* Ba$_2$Ag$_4$Sn$_2$SeS$_5$Te$_2$ (#1): HSE06 (remark: doubtful: it includes the strain energy of another functional's geometry) energy of mixing ΔE$_{mix}$ (reference states: BaAg$_2$SnSe$_3$Te and BaAg$_2$SnS$_3$Te, both in space group P1) 1.275 meV per atom